Simulation summary

## Ru(0001) with a quarter monolayer of atomic oxygen adsorbed at hcp hollows in a (2×2) arrangement, Ti atom (bonded to 4 Cl, and to O and Ru of the surface) of intact adsorbed TiCl4, coverage 0.99 per nm²
r2SCAN+rVV10 results
remark: partly dissociated, with a bond stretched by over 18%; at best metastable, as a reacted form is lower; a bond of the surface opens
smallest bonded Ti–Cl distance: 2.22 angstrom
longest Ti–Cl bond length: 2.71 angstrom
adsorbate–substrate bond distance d(Ti–O): 1.71 angstrom
adsorbate–substrate bond distance d(Ti–Ru): 3.00 angstrom
z coordinate relative to the highest non-hydrogen atom of the slab without adsorbate: 1.4 angstrom

## clean Mo(110), Ti atom (in Cl3Ti; bonded to 3 Cl, and to 3 Mo of the surface) of the adsorbed product of the step TiCl4 → TiCl3* + Cl*, coverage 0.89 per nm²
r2SCAN+rVV10 results
remark: the product may have lower forms
smallest bonded Ti–Cl distance: 2.32 angstrom
longest Ti–Cl bond length: 2.48 angstrom
d$_{min}$(Ti_ads–Mo_surf): 2.57 angstrom
d$_{max}$(Ti–Mo_surf): 2.86 angstrom
z coordinate relative to the highest non-hydrogen atom of the slab without adsorbate: 2.1 angstrom

## hydroxylated monoclinic HfO$_{2}$($\bar{1}$11) surface (2.3 terminal OH/nm², 2.3 bridging OH/nm²), Ti atom (bonded to 4 Cl, and to O of the surface) of intact adsorbed TiCl4, coverage 0.76 per nm²
r2SCAN+rVV10 results
remark: a bond of the surface opens
smallest bonded Ti–Cl distance: 2.26 angstrom
longest Ti–Cl bond length: 2.51 angstrom
adsorbate–substrate bond distance d(Ti–O): 1.75 angstrom
z coordinate relative to the highest non-hydrogen atom of the slab without adsorbate: 1.0 angstrom

## clean RuAl(110) slab, Ti atom (in Cl3Ti; bonded to 3 Cl, and to Ru and 2 Al of the surface) of reacted TiCl4 (split into Cl3Ti (on Al and Ru) and Cl (on Al and Ru)), coverage 1.00 per nm²
r2SCAN+rVV10 results
remark: other products may be lower
smallest bonded Ti–Cl distance: 2.35 angstrom
longest Ti–Cl bond length: 2.38 angstrom
adsorbate–substrate bond distance d(Ti–Ru): 2.14 angstrom
d$_{min}$(Ti_ads–Al_surf): 3.09 angstrom
d$_{max}$(Ti–Al_surf): 3.14 angstrom
z coordinate relative to the highest non-hydrogen atom of the slab without adsorbate: 2.0 angstrom